{"compound": "Sc4Se3Te3", "space_group": "No. 5", "method": "WC", "calculated band gap [eV]": 0.6}
{"compound": "Ba2AgSi", "system": "(11-20) film, about 9 Å thick (on the ordered crystal's own axes), with Au for the outermost Ag", "method": "WC", "calculated band gap [eV]": 0.0}